First-principles data

Pd5AuBi2 (Pmma); DFT-r2SCAN; permittivity at 633 nm (ε1) -2.2; permittivity at 633 nm (ε2) 19
MgIn (P4/mmm); DFT-r2SCAN; field gradient Vzz (Mg) 0.11 ×10²¹ V/m²; field gradient's asymmetry (Mg) 0.00; quadrupole coupling size (Mg) 0.512 MHz; highest NQR line (Mg) 0.154 MHz; field gradient Vzz (In) -4.23 ×10²¹ V/m²; field gradient's asymmetry (In) 0.00
Sb (Imm2); r2SCAN+rVV10 (remark: metallic, and in good metals electrons carry most of the heat); bulk over shear modulus 2.05; longitudinal sound speed 2.59 km/s; transverse sound speed 1.41 km/s; mean sound speed 1.57 km/s; Debye temperature 144 K; minimum lattice thermal conductivity 0.29 W/(m K) [lab value: Sb (R-3m): longitudinal speed of sound 3.4 km/s (solid, probably near melting point), transverse speed of sound 1800 m/s (295 K), Debye temperature 201 K]
CaYCuZn (F-43m); DFT-r2SCAN; states at the Fermi level 0.66 per eV per atom
Ra2CdB6O12 (R-3); r2SCAN shifted to the HSE06 gap; refractive index at long wavelengths 1.68; electronic permittivity 2.84; refractive index at 589 nm 1.70; birefringence at long wavelengths 0.078; birefringence at 589 nm 0.082; Abbe number 67
Y2MgInN (P4/mmm); DFT-r2SCAN; wavelength (dip in reflectance) 600 nm; reflectance (dip in reflectance) 41 %
LiYCu2As2 (P-3m1); DFT-r2SCAN; colour CIELAB (L*) 72; colour CIELAB (a*) 1; colour CIELAB (b*) 0.00; colour CIELAB (C*) 1
BaSr3P2Br2 (Cm); r2SCAN+rVV10; electron mass (along b) 0.45 m_e; electron mass (at 8° from [10−1]) 0.46 m_e; electron mass (at 28° from [101]) 0.50 m_e